[HSE06 on r²SCAN geometries] hexagonal silicon carbide (P63mc), V_C at the Si-core 30° Shockley partial dislocation on the basal plane, 4H polytype, Burgers vector 1/3⟨1-100⟩, line along ⟨11-20⟩, glide plane (0001), core structure: glide set, with its core atoms paired along the line, one defect per 12.3 Å of line (remark: the same calculation in r2SCAN missed its lab check in Si): binding energy to the dislocation (positive = attractive) at a Fermi level 0.72 eV above the VBM = 1.08 eV, binding energy to the dislocation (positive = attractive) at a Fermi level 2.96 eV above the VBM = 2.08 eV
[HSE06 on r²SCAN geometries] cubic silicon (Fd-3m), substitutional Sb on the Si site at the interstitial-type Frank partial dislocation, Burgers vector 1/3⟨111⟩, line along ⟨110⟩, fault plane (111), core structure: 5/7 ring, with every atom fourfold, one defect per 15.4 Å of line (remark: the same calculation in r2SCAN missed its lab check): dislocation binding energy of the defect with charge +1, positive if attractive = 0.46 eV
[r2SCAN] GaAs (F-43m), P on Ga's site at the As core of the 90° Shockley partial, Burgers vector 1/6⟨112⟩, line along ⟨110⟩, glide plane (111), core structure: glide set, with the double-period reconstruction, one defect per 16.0 Å of line (remark: this method missed its lab check in Si; the core shifts or is rebuilt, so it depends on the defects' spacing; includes the potential of a charged line, which depends on the cell): binding energy to the dislocation (positive = attractive) at a Fermi level 0.2 eV above the VBM = 0.58 eV, binding energy to the dislocation (positive = attractive) at a Fermi level 0.82 eV above the VBM = 2.13 eV
[HSE06 on r²SCAN geometries] cubic indium phosphide (F-43m), H interstitial at the P-core 90° Shockley partial dislocation, Burgers vector 1/6⟨112⟩, line along ⟨110⟩, glide plane (111), core structure: glide set, with the double-period reconstruction, one defect per 16.7 Å of line (remark: the same calculation in r2SCAN missed its lab check in Si; includes the potential of a charged line, which depends on the cell): binding energy to the dislocation (positive = attractive) for a mid-gap Fermi level, charge state -1 at the core and +1 in the bulk = 0.54 eV, dislocation binding energy of the defect with charge +1, positive if attractive = 0.31 eV, dislocation binding energy of the defect with charge -1, positive if attractive = 1.84 eV
[HSE06 on r²SCAN geometries] cubic germanium (Fd-3m), chlorine interstitial at the 90° Shockley partial, Burgers vector 1/6⟨112⟩, line along ⟨110⟩, glide plane (111), core structure: glide set, with the double-period reconstruction, one defect per 16.1 Å of line (remark: the same calculation in r2SCAN missed its lab check in Si; an electronic state is unsure): binding energy to the dislocation (positive = attractive) at a Fermi level 0.04 eV above the VBM = 1.60 eV, binding energy to the dislocation (positive = attractive) at a Fermi level 0.61 eV above the VBM = 2.12 eV
[r²SCAN on PBEsol geometries] cubic rhodium (Fm-3m), V_Rh at a 60° dislocation with Burgers vector 1/2⟨110⟩, Burgers vector 1/2⟨110⟩, line along ⟨110⟩, glide plane (111), one defect per 8.0 Å of line (remark: this method missed its lab check in other metals): defect–dislocation binding energy, positive for attraction = 0.80 eV
[r²SCAN on PBEsol geometries] cubic tungsten (Im-3m), Al substituting for W at a ⟨100⟩ edge dislocation, Burgers vector ⟨100⟩, line along ⟨011⟩, glide plane (011), one defect per 8.9 Å of line (remark: this method missed its lab check): defect–dislocation binding energy, positive for attraction = 1.33 eV
[r2SCAN] GaN (P63mc), Cr on Ga's site at the threading mixed (a+c) dislocation, Burgers vector 1/3⟨11-23⟩, line along [0001], glide plane (1-100), lowest core structure found, one defect per 10.4 Å of line (remark: this method missed its lab check in Si; may not be converged with the cell's size): binding energy to the dislocation (positive = attractive) for a mid-gap Fermi level, charge state 0 at the core and +1 in the bulk = 0.84 eV, dislocation binding energy of the defect with charge +1, positive if attractive = 0.96 eV, dislocation binding energy of the defect with charge 0, positive if attractive = 1.48 eV
[PBEsol] Mo (Im-3m), Ag on Mo's site at the 1/2⟨111⟩ 71° mixed dislocation, Burgers vector 1/2⟨111⟩, line along ⟨111⟩, glide plane (110), one defect per 8.1 Å of line (remark: the same calculation in r2SCAN missed its lab check in other metals): defect–dislocation binding energy, positive for attraction = 0.86 eV
[r²SCAN on PBEsol geometries] cubic iridium (Fm-3m), substitutional Os (Ir site) at the 1/2⟨110⟩ dislocation of edge character, Burgers vector 1/2⟨110⟩, line along ⟨112⟩, glide plane (111), one defect per 9.4 Å of line (remark: this method missed its lab check in other metals): defect–dislocation binding energy, positive for attraction = 0.05 eV